r2SCAN predicts that a free-standing 1.11 nm thick (111) film of Ir (space group Fm-3m) (5 atomic layers, with 7.8 H atoms/nm² adsorbed in an ordered layer on the top face, 300 K, current along [1-21]) (remark: not checked against measurements; for the clean film: its moments are unsure) has a ratio to the clean film's ballistic conductance (along the same crystal direction) of 0.836.